Simulation summary

With r2SCAN, we obtain for a Ga atom (bonded to 4 O; 3.43 Å from the defect) at an O vacancy holding one H (charge +1; as H on metal; the missing O was bonded to 4 In; nearest metals In at 2.2 Å, In at 2.3 Å, In at 2.5 Å, In at 2.5 Å and Ga at 3.5 Å) in a-InGaZnO4 at a low density of 5.53 g/cm³ (remark: not checked against measurements; a learned potential made the glass; without the cell's charged background, about 0.2 eV higher per unit of positive charge; with the core hole its sign may differ) an initial-state gallium 1s core-electron binding energy minus its mean value in the film without defects of 0.34 eV and an initial-state gallium 1s core-electron binding energy minus that of the same atom without the defect of 0.23 eV. Calculations on SiMe3(NMe2) adsorbed on bare NiSi(010), in the setting Pnma, whose b is the shortest axis (adsorbed without dissociation, 0.89/nm²) with vdW-DF2 (remark: not checked against measurements; the thin slab distorts; the surface is metastable, as it has a lower form) yield an adsorption energy, defined as E(adsorbate/surface) − E(surface) − E(free adsorbate) of -0.68 eV. With CCSD(T)//ωB97X-D3(BJ), we obtain for the gas-phase dissociative ionization e⁻ + YH(OMe)2 → YH(OMe) + OCH3⁺ (rearranged) + 2 e⁻ (remark: not checked against measurements) a thermochemical threshold E_th(0 K) of 12.18 eV. With harmonic transition-state theory on rev-vdW-DF2, we obtain for the reaction SiH3F* → SiH2F* + H* on Rh(111) (remark: this method missed its lab check on barriers; it probably has a faster way to split; no saddle was found on the path; a reactant or product has no intact minimum; further bonds break past the saddle) a common logarithm of the rate constant of the back reaction in s⁻¹ per site, at 300 °C and unit coverages of 1.5.